| crystal | symmetry | method | E_f [eV atom⁻¹] |
|---|---|---|---|
| KTl2TcI8 | P2/m | r²SCAN+rVV10 | -0.6 |
| BaSr2IrO5 | Immm | r²SCAN | -2.4 |
| TiTaVRh | P4mm | r²SCAN | -0.4 |
| Cu6InO8Cl | Fm-3m | r²SCAN | -1.0 |